Compound, Space group, Case, Theory, Remark, Result
AuAlSn2O6 (gold aluminum tin oxide), "Pmm2, orthorhombic", P = 5 GPa, PBEsol, doubtful, density of states within about 0.2 eV of the Fermi level 0.190 states/eV per atom
BaCaYBiO6, F-43m, on the lattice of BaCaYNbO6, PBE, -, mean distance to the nearest neighbour 2.254 Å; mean distance from the Bi site to its 6 nearest neighbours 2.061 Å